DFT-r2SCAN predicts that Lu2PH3 (No. 164) has a net magnetization of 0.0 Bohr magnetons per atom.